Computed values

[DFT (PBE)] Hf4OsCu3 (I4_1/amd): volume = 17.2 Å³ per atom
[r2SCAN meta-GGA] LiMgZrF6 (P312): energy of formation = -3.58 eV per atom